Simulation summary

| Crystal | Case | Method | Remark | Result |
|---|---|---|---|---|
| w-AlN | complex formed by a N-site vacancy and an Y-on-Al substitution, charge 0, spin 1/2, about Cs symmetry, nucleus: Al with 3 N at 1.87 to 1.92 Å, 2.93 Å from the atom with the most spin | DFT-HSE06 | - | e²qQ/h of ²⁷Al 7.78 MHz; asymmetry of the EFG tensor 0.21; Voronoi spin population of the atom 0.244 electrons; site-projected net spin of s character (PAW sphere) 0.030 electrons; p contribution to the site's PAW-sphere spin magnetisation 0.059 electrons; atomic d spin population ρd (PAW sphere) 0.007 electrons |
| theta-Al2O3 | complex formed by a Si-on-Al substitution and a Hf-on-Al substitution, charge +1, spin 1/2, on the Al site with 4 O at a mean 1.77 Å and the Al site with 6 O at a mean 1.93 Å, about Cs symmetry, nucleus: Al with 6 O at 1.84 to 2.01 Å, 4.38 Å from the atom with the most spin | DFT-HSE06 | this charge is never the stable one; the sign means little, as η is near 1 | e²qQ/h of ²⁷Al -4.60 MHz; asymmetry of the EFG tensor 0.98 |